{"formula": "substitutional As on the Ga site near the interface of HfO2 on GaAs(110)", "case": "7.1 Å into the GaAs from interface 2, the lower (110) face of GaAs against HfO2, at a site bonded to 4 As", "xc": "HSE06", "remark": "one site in one model; shallow levels aren't counted", "stable charge state at the VBM of GaAs [e]": 2, "favored charge state under n-type-limit conditions, EF = EC of GaAs [e]": 0.00}